{"compound": "TaNbC2", "space_group": "P-6m2", "method": "GGA-PBE", "density of electronic states g(E) within roughly 0.2 eV on either side of the Fermi level [states/eV per atom]": 0.450, "mean Fermi velocity ⟨vF⟩ [10⁵ m/s]": 5.921}
{"compound": "ordered Hf0.8Zr0.2C", "space_group": "I4/mmm", "method": "WC", "density of electronic states g(E) within roughly 0.2 eV on either side of the Fermi level [states/eV per atom]": 0.137}